Al3Pt2 [P-3m1], freestanding nanowire (growth direction [2-1-10], diameter 0.58 nm), 7-atom Al4Pt3 repeat unit, axial transport at 300 K by DFT (r2SCAN) (remark: not checked against measurements; magnetic here, unlike the bulk, perhaps spuriously; functionals differ widely on its moments; another spin state competes) → ballistic conductance 4.36 G₀, area-normalized ballistic conductance 1.27 ×10¹⁵ S/m², ballistic conductance per unit area relative to bulk 2.63, fraction of bulk conductivity at the same constant scattering time 2.19, percentage of ballistic conductance carried by majority-spin electrons 46 %